First-principles data

Crystal; Space group; System; Functional; Remark; Substitution energy [eV]
AlZn₂Pt₅; Pbam; substitutional palladium on the platinum site (next to 1 Al, 7 Pt and 4 Zn), 1 in 20; DFT (r2SCAN); -; -0.05
V₈Ti₃Zr; P3m1; substitutional magnesium on the titanium site (next to 1 Ti, 12 V and 3 Zr), 1 in 9; PET-OMat-S (machine-learned potential); -; 0.83
Sc₂TeSe; R3m; substitutional sulfur on the tellurium site, 1 in 7; DFT-PBEsol; -; -0.87
W₄STe₇; P3m1; substitutional arsenic on the tellurium site (site 1 of 7), 1 in 28; DFT-PBEsol; doubtful: it includes the strain energy of another functional's geometry; 0.54
Ca₃SiO; Imma; substitutional bismuth on the silicon site, 1 in 8; PET-OMAD-S+D3(BJ) (machine-learned potential); -; -0.95
hexagonal TiB₂; -; substitutional iridium on the titanium site, 1 in 8; hybrid DFT (HSE06); doubtful: it includes the strain energy of another functional's geometry; 4.96
Al₅Rh₄Nb; P4/mmm; substitutional titanium on the niobium site, 1 in 4; DFT (r2SCAN); -; -0.31
Cu4ZnAl3; Pmma; In substituting for Al (site 1 of 3), 1 in 12; DFT (LDA); doubtful: it includes the strain energy of another functional's geometry; 0.95
Sc4In2AlN7; C2/m; Ti substituting for Sc (site 2 of 2), 1 in 8; hybrid DFT (HSE06); doubtful: it includes the strain energy of another functional's geometry; 1.19
Mg₂SeTe; R3m; substitutional chlorine on the selenium site, 1 in 16; DFT (r2SCAN); -; 1.47
Al₃Ga₃PSb₅; Pmm2; substitutional arsenic on the antimony site (site 4 of 5), 1 in 10; hybrid DFT (HSE06); doubtful: it includes the strain energy of another functional's geometry; -0.46
NaAg3HfS4; P-43m; Ca substituting for Na, 1 in 4; hybrid DFT (HSE06); doubtful: it includes the strain energy of another functional's geometry; 0.26
Pt2AgSe4; I41/amd; Pd substituting for Pt, 1 in 8; MS-PBEl; doubtful: it includes the strain energy of another functional's geometry; -0.04
Ga₄CdSb₄Se; Cm; substitutional tellurium on the antimony site (site 2 of 4), 1 in 12; DFT (r2SCAN); doubtful; 0.43
CuPt₂Mo₄Nb; P4̄m2; substitutional silver on the copper site, 1 in 4; DFT-PBEsol; -; 0.75
HfGe; Fm3̄m; substitutional arsenic on the germanium site, 1 in 16; optB86b-vdW; doubtful: it includes the strain energy of another functional's geometry; -0.82
Ga₅In₃Se₄S₄; P3m1; substitutional iodine on the selenium site (site 4 of 4), 1 in 12; rVV10; -; 0.96
Cu₃CaO₄; Cmmm; substitutional barium on the calcium site, 1 in 4; DFT-PBEsol; doubtful; 0.63
Mg₇Sb; P6̄m2; substitutional indium on the magnesium site (site 2 of 3), 1 in 42; mBEEF; doubtful: it includes the strain energy of another functional's geometry; -0.28
PdHfSb; Pnma; substitutional bismuth on the antimony site, 1 in 8; hybrid DFT (HSE06); -; 1.06
MgLa2Cu4Si3; C222; Zn substituting for Si (5-fold site), 1 in 9; DFT-PBEsol; -; 1.16
InCuTe₂; I4̄2d; substitutional bismuth on the copper site, 1 in 8; r2SCAN+SOC; doubtful: it includes the strain energy of another functional's geometry; 2.47
LiGeBiTe₃; P3m1; substitutional antimony on the bismuth site, 1 in 4; MACE-MPA-0 (machine-learned potential); -; 0.33
BiCu₂La₅; I4/mcm; substitutional barium on the lanthanum site (12-fold site), 1 in 20; hybrid DFT (HSE06); -; 0.45
Rh₆HfGe₃P; P6̄m2; substitutional gallium on the germanium site, 1 in 9; DFT (r2SCAN); -; -0.11
Sr3HfGe2O9; P-3m1; Se substituting for O (next to 1 Ge and 1 Hf), 1 in 27; r2SCAN+D3(BJ); -; 6.08
TaFe4Zn; F-43m; Zr substituting for Ta, 1 in 4; GAM; -; -0.40
AlTaTiC; P6̄m2; substitutional nitrogen on the carbon site, 1 in 8; DFT (r2SCAN); -; -1.24
SnSrO₃; Imma; substitutional carbon on the oxygen site (3-fold site), 1 in 18; r2SCAN+D3(BJ); -; 7.87
Zr₂S; P3̄m1; substitutional selenium on the sulfur site, 1 in 9; MACE-MPA-0 (machine-learned potential); -; 0.85
Cd₄S₃Se; R3m; substitutional zinc on the cadmium site (site 1 of 8), 1 in 24; r2SCAN+SOC; doubtful: it includes the strain energy of another functional's geometry; -0.16
PtSn₃S₅Te₃; Cm; substitutional bismuth on the tin site (site 1 of 3), 1 in 6; rVV10; -; 0.56